DFT results

A neutral germanium vacancy defect (Vac(Ge)) (site 2 of 2) in Ge3Si3N8 in No. 5 (28-atom cell, μ_i = μ_i(pure element)) was studied in PBE (remark: doubtful: it includes the strain energy of another functional's geometry), where its E_f equals 7.92 eV.
Within PBE+D3(BJ), a free-standing 2D crystal of InGaSSe in No. 160 (1-layer) (remark: doubtful) is found to have an ionization potential (IP) of 6.38 eV.